2H-NbS2 in P63/mmc by LDA => near-Fermi-level density of states (DOS, window half-width ≈ 0.2 eV) 0.870 states/eV per atom
MnP-type NiSi in Pnma by PBEsol => near-Fermi-level density of states (DOS, window half-width ≈ 0.2 eV) 0.287 states/eV per atom
Ni-Cu-Al compound NiCuAl in P3m1, (11-20) slab, t_film = 5.4 Å by PBE => near-Fermi-level density of states (DOS, window half-width ≈ 0.2 eV) 0.616 states/eV per atom
ReSSe in P-3m1, sheet, 1 layer by PBEsol => near-Fermi-level density of states (DOS, window half-width ≈ 0.2 eV) 0.535 states/eV per atom
tantalum niobium carbide TaNbC in P3m1, (11-20) slab, t_film = 7.8 Å by LDA => near-Fermi-level density of states (DOS, window half-width ≈ 0.2 eV) 0.620 states/eV per atom
Th-Ga compound Th2Ga in I4/mcm, (101) slab, t_film = 9.1 Å by LDA (VWN) => near-Fermi-level density of states (DOS, window half-width ≈ 0.2 eV) 1.226 states/eV per atom
AuCuSn2 in P-3m1, (11-20) surface, 8.6 Å film by PBE => near-Fermi-level density of states (DOS, window half-width ≈ 0.2 eV) 0.438 states/eV per atom
tantalum tin selenide TaSnSe4 in P2/m by LDA => near-Fermi-level density of states (DOS, window half-width ≈ 0.2 eV) 0.435 states/eV per atom, isotropic shear modulus μ (Hill approximation) 24.13 GPa, E_Hill 61.45 GPa, isotropic Poisson ratio (VRH) 0.273
rock-salt EuO (001) surface, t_film = 5.1 Å by PBE (remark: doubtful) => near-Fermi-level density of states (DOS, window half-width ≈ 0.2 eV) 1.035 states/eV per atom, spin polarisation near the Fermi level 87.90 %
titanium niobium oxide TiNbO4, (100)-oriented film, thickness ≈ 13 Å, indexed as {110} in the underlying tetragonal cell, S substituted for the outermost O by r2SCAN => near-Fermi-level density of states (DOS, window half-width ≈ 0.2 eV) 0.357 states/eV per atom, spin polarisation near the Fermi level 34.91 %, largest atomic spin magnetic moment 0.229 μ_B
CoSi, (001) film, about 9 Å thick, with Ni for the outermost Co by PBEsol => near-Fermi-level density of states (DOS, window half-width ≈ 0.2 eV) 0.469 states/eV per atom
gadolinium antimonide GdSb, (001)-oriented film, thickness of about 9 Å, with substitution of the outermost Gd by La by LDA (remark: doubtful) => near-Fermi-level density of states (DOS, window half-width ≈ 0.2 eV) 0.149 states/eV per atom, spin polarisation near the Fermi level -9.33 %
niobium tungsten sulfide NbWS4 in Cm, freestanding sheet, number of layers: 2 by optB86b-vdW => near-Fermi-level density of states (DOS, window half-width ≈ 0.2 eV) 0.494 states/eV per atom
molybdenum silicide MoSi2, (001)-oriented film, thickness of about 8 Å, with substitution of the outermost Si by As by rev-vdW-DF2 => near-Fermi-level density of states (DOS, window half-width ≈ 0.2 eV) 0.832 states/eV per atom
Cu3Sn, (0001) film, about 8 Å thick by PBE => near-Fermi-level density of states (DOS, window half-width ≈ 0.2 eV) 0.317 states/eV per atom
orthorhombic Ni2Ge (010) surface, t_film = 3.8 Å by PBEsol => near-Fermi-level density of states (DOS, window half-width ≈ 0.2 eV) 1.125 states/eV per atom